Si DB with three O nearest neighbours near the Si(001)/SiO$_{2}$ interface (model #2), 2.6 Å into the amorphous SiO2 from interface 1, total charge 0, reaction: among the atoms of Si• + HCl, a step that breaks H-Cl and Si-H and forms Si-H and Si-Cl by DFT-HSE06 (remark: one path at one site in one model; the dangling bond's spin starts on another atom; not checked against measurements) → reaction energy (final less initial state) 0.43 eV
regular zinc-oxygen bond near the interface of amorphous Al$_{2}$O$_{3}$ on amorphous InGaZn$_{4}$O$_{7}$, 0.1 Å into the amorphous InGaZn4O7 from interface 2, total charge 0, reaction: Zn-O + H2O → Zn-OH + H-O by HISS (remark: one path at one site in one model; the bonds that change differ from those named; an end point may not be fully relaxed; the path dips below its end; not checked against measurements) → reaction energy (final less initial state) 0.38 eV
regular silicon-oxygen bond near the interface of amorphous SiO$_{2}$ on amorphous InGaZnO$_{4}$, 0.1 Å into the amorphous InGaZnO4 from interface 2, total charge 0, reaction: Si-O + H2 → Si-H + H-O by RPBE (remark: one path at one site in one model; an end point may not be fully relaxed; the path dips below its start; the path dips below its end; the products have a lower arrangement; not checked against measurements) → reaction energy (final less initial state) 1.23 eV
Ge3≡Ge• dangling bond near the Al$_{2}$O$_{3}$/Ge(001) interface, 0.7 Å into the Ge from interface 1, the upper (001) face of Ge against Al2O3, total charge 0, reaction: Ge-H → bare Ge + H in a nearby bond by RPBE (remark: one path at one site in one model; the bonds that change differ from those named; may include a change elsewhere in the stack; not checked against measurements) → reaction energy (final less initial state) 0.65 eV
near-interface Si dangling bond with three Si neighbours in HfO$_{2}$/SiO$_{2}$/Si(001), 0.6 Å into the Si from interface 4, the lower (001) face of Si against SiO2, total charge 0, reaction: Si• + H2 → Si-H + H by LC-ωPBE (remark: one path at one site in one model; the released atom ends up bonded, not free; an end point may not be fully relaxed; the path dips below its end; the same calculation in HSE06 missed its lab check) → reaction energy (final less initial state) 0.43 eV
Si4O5N2 on Si(001), Si dangling bond (backed by three Si, a centre of the Pb family) near the interface, 0.9 Å into the Si from interface 1, total charge 0, reaction: Si• + HF → Si-F + H by DFT-r2SCAN (remark: one path at one site in one model; the released atom ends up bonded, not free; not checked against measurements) → reaction energy (final less initial state) -0.65 eV
an N dangling bond (backed by two Si) near the interface of Si3N4 on the polar faces of GaN, 5.5 Å into the amorphous Si3N4 from interface 1, the Ga face, (0001), of GaN against Si3N4, total charge 0, reaction: N• + H2 → N-H + H by LC-ωPBE (remark: one path at one site in one model; an end point may not be fully relaxed; the path dips below its end; not checked against measurements) → reaction energy (final less initial state) -1.15 eV
an O vacancy near the interface of monoclinic HfO2(001) on amorphous SiO2, 2.2 Å into the amorphous SiO2 from interface 1, total charge 0, reaction: among the atoms of Si-Si + HF, a step that breaks Hf-F, O-Si, Si-F, Si-O and Si-H and forms Si-H and Si-F by HISS (remark: one path at one site in one model; not checked against measurements) → reaction energy (final less initial state) 2.08 eV
dangling bond on an N atom bonded to three Ga, near the Al$_{2}$O$_{3}$–GaN(0001) interface, 1.1 Å into the GaN from interface 2, the N face, (000-1), of GaN against Al2O3, total charge 0, reaction: among the atoms of N• + H2, a step that breaks N-H and forms N-H by HISS (remark: one path at one site in one model; the dangling bond's spin starts on another atom; not checked against measurements) → reaction energy (final less initial state) 0.00 eV
missing O atom near the interface of Al$_{2}$O$_{3}$ on In$_{0.5}$Ga$_{0.5}$As(001) terminated by cations, 2.0 Å into the amorphous Al2O3 from interface 1, the upper cation-terminated (001) face of In0.5Ga0.5As against Al2O3, total charge +1, reaction: H in the O vacancy → the vacancy + H on a nearby anion by HISS (remark: one path at one site in one model; the reactants have a lower arrangement; the products have a lower arrangement; not checked against measurements) → reaction energy (final less initial state) 0.41 eV
regular Si-O bond near the interface of SiO2 on the polar faces of GaN, 1.3 Å into the amorphous SiO2 from interface 1, the Ga face, (0001), of GaN against SiO2, total charge 0, reaction: Si-O + H2O → Si-OH + H-O by RPBE (remark: one path at one site in one model; an end point may not be fully relaxed; the products have a lower arrangement; not checked against measurements) → reaction energy (final less initial state) 0.23 eV
C3≡Si• dangling bond near the SiO$_{2}$/4H-SiC polar-face interfaces, model 2, 0.7 Å into the 4H-SiC from interface 1, the Si face, (0001), of 4H-SiC against SiO2, total charge 0, reaction: Si• + H2 → Si-H + H by RPBE (remark: one path at one site in one model; the end is hardly a minimum; the same calculation in HSE06 missed its lab check) → reaction energy (final less initial state) 0.70 eV